Calculated properties

CsGeIO₆ (P312) / MACE-MPA-0 (machine-learned potential) / formation energy: -1.25 eV per atom
LaY2Co2B2C3 (I4/mmm) / PBEsol / formation energy: -0.27 eV per atom
GaLuO₃ (Imma) / WC / formation energy: -2.83 eV per atom
C₃Nb₅TaTe₆ (Cm) / rVV10 / formation energy: -0.46 eV per atom
CdPbSe₃Sn (P3m1) / PBEsol / formation energy: -0.48 eV per atom
AuCoTi₄ (P4/mmm) / r2SCAN / formation energy: -0.34 eV per atom
nickel selenate (Cmcm) / r2SCAN+rVV10 (remark: not the ground state) / formation energy: -0.93 eV per atom
Ag₂Au₃CaMg (C2) / N12 / formation energy: -0.35 eV per atom